Computed values

Ti<sub>2</sub>WSeTe<sub>5</sub> [Cm] by r²SCAN+rVV10 → density of states within about 0.4 eV of the Fermi level 0.685 states/eV per atom